DFT results

hydroxyl-covered α-Al2O3(0001) bearing 5.1 bridging and 5.1 terminal OH per nm², surface Al atom (bonded to 3 O, and to Cl of the adsorbate; 1.7 Å below the adsorbate-free surface's top heavy atom) beside reacted SiMe3Cl (split into C3H9Si (on O) and Cl (on Al)), coverage 0.73 per nm² / r²SCAN+rVV10 (remark: other products may be lower) / shortest Al–O bond length: 1.73 Å / length of the longest aluminum–oxygen bond: 1.82 Å / length of the Al-Cl bond to the adsorbed species: 2.13 Å